Simulation summary

DFT (PBE) predicts that NiPt (space group P3m1, No. 156) (-1.6% equibiaxial strain in (11-20)) has a net spin moment of 0.49 μB/atom. In experiments on unstrained NiPt (disordered, Fm-3m), the saturation moment per atom is 0.25 μB (disordered, vibrating sample magnetometer).